First-principles data

## Br2 Cl6 I3 Sb1 (space group P-1, triclinic), at 1.5 GPa
HSE06+D3(BJ) results
volume per atom: 29 Å^3/atom